Calculated properties

r2SCAN gives Mg₂K₃SbO₆ (C2/m) an electron occupation of the 3p subshell per potassium atom of 5.9, a potassium 3p band centre (filled states only, valence band top at zero) of -12.28 eV, an electron occupation of the 5s subshell per antimony atom of 0.7, an antimony 5s band centre (filled states only, valence band top at zero) of -6.81 eV, an electron occupation of the 5p subshell per antimony atom of 1.1 and an antimony 5p band centre (filled states only, valence band top at zero) of -3.56 eV. r²SCAN+rVV10 gives Bi₂La₃Se (P-3m1) an electron occupation of the 5d subshell per lanthanum atom of 2.0, an electron occupation of the 4f subshell per lanthanum atom of 0.2, a La 4f-band center vs. E_F (occupied states) of -1.81 eV, an electron occupation of the 6s subshell per bismuth atom of 1.6, a Bi 6s-band center vs. E_F (occupied states) of -10.67 eV and an electron occupation of the 6p subshell per bismuth atom of 3.7. r2SCAN gives Pt4Cu3Al2 (P-3m1) an electron occupation of the 5d subshell per platinum atom of 9.1, a Pt 5d-band center vs. E_F (occupied states) of -3.80 eV, an electron occupation of the 3d subshell per copper atom of 9.8, a Cu 3d-band center vs. E_F (occupied states) of -2.76 eV, an electron occupation of the 3p subshell per aluminum atom of 2.3 and an Al 3p-band center vs. E_F (occupied states) of -4.82 eV. r2SCAN gives BiIrSc (F-43m) an electron occupation of the 3d subshell per scandium atom of 1.7, a Sc 3d-band center vs. E_F (occupied states) of -1.88 eV, an electron occupation of the 5d subshell per iridium atom of 8.3, an Ir 5d-band center vs. E_F (occupied states) of -2.30 eV, an electron occupation of the 6s subshell per bismuth atom of 1.7 and a Bi 6s-band center vs. E_F (occupied states) of -11.35 eV.